Simulation summary

formula, space group, system, experiment, theory, result
Ag2GeHgS2Te2, Fmm2, -, -, HSE06 hybrid DFT, electronic density of states near the Fermi level (within about 0.4 eV) 0.028 states/eV per atom
NpSb, Fm-3m, -, "ordered moment = 2.5 μB (NaCl type, for Np)", DFT-LDA, electronic density of states near the Fermi level (within about 0.4 eV) 3.737 states/eV per atom; spin polarization near the Fermi level 94.28 %; maximum local spin moment 3.578 μ_B
Si3Ta5, Fmmm, "In replacing Si (10-fold site), 1 out of 12", -, MS-PBEl, electronic density of states near the Fermi level (within about 0.4 eV) 0.337 states/eV per atom
CoFeMn2N4, I-4, "Mg replacing Mn (site 1 of 2), 1 out of 8", -, HSE06 hybrid DFT, electronic density of states near the Fermi level (within about 0.4 eV) 0.312 states/eV per atom